Simulation summary

## Ir1 S1 Sb1 in Pbca, As on the S site, growth conditions most conducive to defect formation
r2SCAN with HSE06 band edges results
formation energy with the Fermi level at midgap: 0.58 eV

## B1 Bi3 O9 Te1 in P6_3, vacant Te site, growth conditions most conducive to defect formation
r2SCAN with HSE06 band edges results
formation energy with the Fermi level at midgap: 4.74 eV